{"compound": "amorphous InGaZnO4 (cooled at 3 K/ps)", "system": "metal atom (of those within 4 Å) whose 1s level changes most at an O vacancy (charge +2)", "method": "LAK ΔSCF on r2SCAN geometries", "remark": "not checked against measurements; a learned potential made the glass; without the cell's charged background, about 0.2 eV higher per unit of positive charge; some sites aren't minima in HSE06; most sites include a lasting rearrangement of the glass", "average Ga 2p chemical shift at 11 gallium sites from the mean gallium binding energy in the defect-free film [eV]": 0.54, "lowest shift in Ga 2p core-electron binding energy (ΔCEBE) among 11 gallium sites, measured from the gallium mean in the defect-free film [eV]": -0.44, "Ga 2p binding energy minus its mean over Ga atoms in the defect-free film, highest of 11 sites where the atom in question is Ga [eV]": 1.53, "mean Ga 2p core-level binding-energy shift over the 4 sites bonded to 3 O (relative to the Ga mean in the defect-free film) [eV]": 1.08, "mean Ga 2p core-level binding-energy shift over the 5 sites bonded to 4 O (relative to the Ga mean in the defect-free film) [eV]": 0.12}
{"compound": "amorphous SiO2 surface at a coverage of 4.1 F atoms per nm²", "system": "Zr atom (bonded to 4 Cl, and to F of the surface) of intact adsorbed ZrCl4, surface concentration Γ = 0.69 nm⁻²", "method": "r2SCAN ΔSCF on r2SCAN+rVV10 geometries", "remark": "not checked against measurements; one small patch, and a learned potential made the glass; the surface is metastable, as it has a lower form; less sure for a transition metal in a compound", "Zr 3d5/2 core-level shift with respect to Zr bound to 4 Cl atoms in gaseous ZrCl4 [eV]": -0.66, "Zr 3d5/2 initial-state shift vs. Zr bound to 4 Cl in ZrCl4(g) [eV]": 0.05, "final-state relaxation contribution to the Zr 3d5/2 chemical shift from zirconium bonded to 4 chlorine atoms in the free ZrCl4 molecule [eV]": -0.71}
{"compound": "anation of [Ti(H2O)6]³⁺ by H3SiO4⁻ in aqueous medium to yield [Ti(H3SiO4)(H2O)5]²⁺ and H2O", "system": "ligand, in any protonation state: silicate", "method": "r2SCAN-D4/SMD//B3LYP-D4 with no outer waters", "remark": "the same calculation in ωB97M-V/SMD missed its lab check; the method's mean absolute error on like measurements is 10.1 log units", "log10 of the stability constant at 25 °C": 23.9}
{"compound": "a single Ni adatom at an A step (with a square microfacet) of Re(0001)", "method": "transition-state theory on PBEsol with r2SCAN+rVV10's prefactor", "remark": "the same calculation in r2SCAN+rVV10 missed its lab check on barriers", "hopping rate per path along the step edge, at its foot, at 25 °C [s⁻¹]": 0.00022, "hopping rate per path along the step edge, at its foot, at 100 °C [s⁻¹]": 0.45, "hopping rate per path along the step edge, at its foot, at 250 °C [s⁻¹]": 2700, "hopping rate per path along the step edge, at its foot, at 400 °C [s⁻¹]": 330000}
{"compound": "forward step from cyclo[CH2CH2CH2CH2CH2]* to cyclo[CH2CH2CH2CH2CH]* + H* on the Al/Cu-terminated (101) surface of θ-CuAl2", "method": "harmonic transition-state theory on optB88-vdW//rev-vdW-DF2", "remark": "the same calculation in rev-vdW-DF2 missed its lab check on barriers", "decadic logarithm of the forward rate coefficient in s⁻¹ at 200 °C": -3.3, "decadic logarithm of the forward rate coefficient in s⁻¹ at 300 °C": -0.6, "decadic logarithm of the forward rate coefficient in s⁻¹ at 400 °C": 1.2, "log10(k_rev/s⁻¹) at 300 °C, per site at unit coverages": 1.3, "log10 of the reaction probability per gas-surface collision at 300 °C": -12.4}
{"compound": "amorphous In2O3", "system": "O atom (bonded to 4 In; 2.97 Å from the defect) at interstitial H (charge -1; as a hydroxyl; nearest metals In at 2.3 Å, In at 2.7 Å, In at 2.7 Å, In at 2.8 Å and In at 3.1 Å)", "method": "HSE06 on r2SCAN geometries", "remark": "such values missed their lab check; a learned potential made the glass; it may ionize in a larger cell; metals trap two of the electrons, and in HSE06 such forms are almost never as stable as charge +1; includes a lasting rearrangement of the glass", "¹⁷O quadrupole coupling constant (C_Q) [MHz]": -1.44}
{"compound": "surface step SiI2N(C(CH3)(NCH(CH3)2))(CH(CH3)2)* → SiI2* + iPr-amd* on Ni/Si-terminated NiSi (010) (cell setting b < a < c)", "system": "iPr-amd: N,N'-diisopropylacetamidinate", "method": "harmonic transition-state theory on optB88-vdW//rev-vdW-DF2", "remark": "the same calculation in rev-vdW-DF2 missed its lab check on barriers", "decadic logarithm of the forward rate coefficient in s⁻¹ at 200 °C": 6.5, "decadic logarithm of the forward rate coefficient in s⁻¹ at 300 °C": 7.6, "decadic logarithm of the forward rate coefficient in s⁻¹ at 400 °C": 8.4, "log10(k_rev/s⁻¹) at 300 °C, per site at unit coverages": -3.1}
{"compound": "a-InGaZnO (In:Ga:Zn = 1:3:2)", "system": "Zn atom (bonded to 4 O at 1.90 to 2.10 Å), quenched, defect-free, sample ID 6", "method": "LAK on r2SCAN geometries", "remark": "such values missed their lab check; a learned potential made the glass", "nuclear quadrupole coupling constant C_Q of ⁶⁷Zn [MHz]": 25.2}
{"compound": "gaseous Al(N(CH3)2)2(Me-amd)", "system": "10 Pa in 100 Pa of N2, Me-amd: N,N'-dimethylacetamidinate", "method": "unimolecular rate theory on PBE0-D3(BJ)", "remark": "the same calculation in ωB97M-V missed its lab check on main-group rates", "base-10 logarithm of the total one-step unimolecular dissociation rate in s⁻¹ at 400 °C": -1.0}
{"compound": "bare, unpassivated (001) surface of the C54 polymorph of TiSi2", "system": "Si atom (bonded to 4 O, and to Si of the surface) of intact adsorbed Si(OEt)4, surface concentration Γ = 0.64 nm⁻²", "method": "r2SCAN ΔSCF on r2SCAN+rVV10 geometries", "remark": "not checked against measurements; the thin slab distorts; the surface is metastable, as it has a lower form", "core-level Si 2p3/2 binding-energy shift (relative to Si bonded to 4 O in gaseous Si(OEt)4, after adding the adsorbate-free surface's work function) [eV]": -2.10, "initial-state part of the Si 2p3/2 shift (relative to Si bonded to 4 O in gaseous Si(OEt)4, after adding the adsorbate-free surface's work function) [eV]": 0.75, "final-state (screening) part of the Si 2p3/2 shift (relative to Si bonded to 4 O in gaseous Si(OEt)4, after adding the adsorbate-free surface's work function) [eV]": -2.85}
{"compound": "Ta atom dissolved interstitially in amorphous Ta39Al14N47", "system": "initially placed in the largest voids and relaxed, averaged over sites", "method": "r2SCAN", "remark": "not checked against measurements; a learned potential made the glass", "incorporation energy with respect to bulk Ta [eV]": 1.35}
{"compound": "wurtzite AlN", "space_group": "P63mc", "system": "complex formed by a substitutional lithium impurity at the aluminum site and a substitutional gallium impurity at the aluminum site, charge +1, spin 3/2, about Cs symmetry, nucleus: Ga with 4 N at 1.92 to 1.96 Å, part of the defect, 3.8 Å from the atom with the most spin", "method": "r2SCAN on HSE06 geometries", "CQ(⁶⁹Ga) [MHz]": 17.3, "integrated spin magnetization in the atom's Voronoi volume [electrons]": -0.001}
{"compound": "amorphous Ga-Zn oxide (Ga:Zn = 2:1)", "system": "Zn atom (with a share of the trapped electrons; neighbours O at 1.89, 1.98 and 2.48 Å; nearest metal Ga at 2.30 Å; 4.29 Å from the defect) at an O vacancy holding one H (charge -1; as H on metal; the missing O was bonded to 3 Ga; nearest metals Ga at 1.5 Å, Ga at 2.0 Å, Zn at 2.7 Å, Ga at 2.8 Å and Zn at 3.4 Å)", "method": "LAK ΔSCF on r2SCAN geometries", "remark": "not checked against measurements; a learned potential made the glass; metals trap two of the electrons; without the cell's charged background, about 0.2 eV higher per unit of positive charge", "Zn 2p XPS binding energy shift vs. the mean over Zn atoms in the defect-free film [eV]": -0.47}
{"compound": "product complex of the gas-phase reaction Ru(EtCp)(dmpd) + SiH(NH2)3 → RuH(EtCp) + Si(NH2)3(CH(C(CH2)(CH3))2)", "system": "singlet; second reactant: a molecular model of a hydride on nitride; surface modeled: silicon nitride; dmpd: 2,4-dimethylpentadienyl", "method": "PW6B95-D3(BJ)//ωB97X-D3(BJ)", "remark": "not checked against measurements", "enthalpy change from the free reactants at 298 K [kJ mol⁻¹]": 16.5}
{"compound": "tetragonal Al3Os2", "space_group": "I4/mmm", "system": "free-standing [100] nanowire (d = 1.34 nm), wire stoichiometry Al19Os13, 32 atoms in the 1D unit cell", "method": "r2SCAN", "proportion of bulk bonds up to 3.2 Å long missing from the unrelaxed as-cut structure [%]": 19, "fraction of atoms with CN < CN_bulk in the ideal bulk-truncated structure [%]": 62}
{"compound": "H absorbed interstitially just under the (100) surface of Cu", "system": "most favorable subsurface site in the top 2.15 Å for the most weakly adsorbed atom at a coverage of 15.4 H atoms per nm² (9 per supercell), the rest left on the surface", "method": "BEEF-vdW on rescaled rev-vdW-DF2 geometries", "remark": "the same calculation in rev-vdW-DF2 missed its lab check on pure metals; a host atom moved far off its site; metastable, as a structure with another adatom moved lies lower", "energy with respect to surface-adsorbed H [eV]": -0.30}